formula	case	method	remark	result
pair of neutral Cr and Hg atoms in vacuum	lowest-lying electronic state obtained	scalar-relativistic r2SCAN	-	energy of the next electron configuration found above the lowest (0.4 Å apart) 0.42 eV; energy of the next electron configuration found above the lowest (0.45 Å apart) 0.23 eV; energy of the next electron configuration found above the lowest (0.5 Å apart) 0.14 eV; energy of the next electron configuration found above the lowest (0.9 Å apart) 0.78 eV; energy of the next electron configuration found above the lowest (1 Å apart) 0.56 eV; energy of the next electron configuration found above the lowest (1.1 Å apart) 0.30 eV
the gas-phase protolysis Ni(CH2CHCH2)2 + HCl → Ni(CH2CHCH2)Cl + CH3CHCH2	-	CCSD(T)//ωB97X-D3(BJ)	the same calculation in ωB97M-V missed its lab check on transition metals' reaction enthalpies; a large T1 diagnostic	reaction enthalpy at 298 K -21.0 kJ/mol